{"formula": "the gas-phase dissociation CuCl(PMe3) → CuCl + PMe3", "xc": "CCSD(T)//ωB97X-D3(BJ)", "remark": "not checked against measurements", "bond dissociation energy (BDE) at 0 K [eV]": 2.46}